Compound  System  Method  Remark  ⁷⁵As isotropic hyperfine coupling constant a_iso [MHz]  ⁷⁵As anisotropic hyperfine constant b (A∥ = a + 2b) [MHz]
gallium arsenide  complex of Sn at the Ga position and a vacant Ga site (SnGa–VGa), charge -1, spin 1/2, about C1 symmetry, nucleus: As with 3 Ga at 2.42 to 2.45 Å, 3.65 Å from the atom with the most spin  DD-PBE0 on HSE06 geometries  probably depends on the cell's size; sensitive to the k-mesh; the isotropic part lacks core polarization  104  18.9